DFT results

| compound | symmetry | system | functional | cutoff frequency for 50% of the phonon heat transport [cm-1] | cutoff frequency for 90% of the phonon heat transport [cm-1] |
|---|---|---|---|---|---|
| PbTi2O6 | C2/m | at 300 K | r2SCAN meta-GGA | 61 | 346 |